DFT (r2SCAN) predicts that 4H hexagonal Ag (-4.5% biaxial (0001) strain at constant perpendicular cell length) (remark: doubtful) has an energy relative to the unstrained cell of 65.00 meV/atom. DFT-PBE gives sphalerite ZnSe ((111) in-plane biaxial strain of -2%) an energy relative to the unstrained cell of 7.314 meV/atom and a mean in-plane stress, positive in tension of -2.515 GPa. GFN1-xTB (tight binding) predicts that c-BP ((001) in-plane biaxial strain of +3%) has an energy relative to the unstrained cell of 21.57 meV/atom and a mean in-plane stress, positive in tension of 9.234 GPa. PET-OMAD-S (machine-learned potential) gives zinc-blende CdTe (+3% biaxial (001) strain at constant perpendicular cell length) an energy relative to the unstrained cell of 15.57 meV/atom and a mean in-plane stress, positive in tension of 2.250 GPa. BLYP gives GaInScN3 (P3m1, #156) ((0001) in-plane biaxial strain of +2.25%) an energy relative to the unstrained cell of 14.02 meV/atom and a mean in-plane stress, positive in tension of 7.892 GPa. CHGNet 0.3.0 (machine-learned potential) predicts that ordered Mg0.5Zn0.5O (P-4m2, #115) ((100) in-plane biaxial strain of -1%) has an energy relative to the unstrained cell of 1.282 meV/atom and a mean in-plane stress, positive in tension of -1.702 GPa. DFT-PBE predicts that ordered Ge0.75Si0.25 (P-4m2, #115) (+3% biaxial (001) strain at constant perpendicular cell length) has an energy relative to the unstrained cell of 18.77 meV/atom and a mean in-plane stress, positive in tension of 4.044 GPa. PW91 predicts that zinc-blende InP (F-43m, #216) ((111) in-plane biaxial strain of +1%) has an energy relative to the unstrained cell of 2.079 meV/atom and a mean in-plane stress, positive in tension of 1.266 GPa.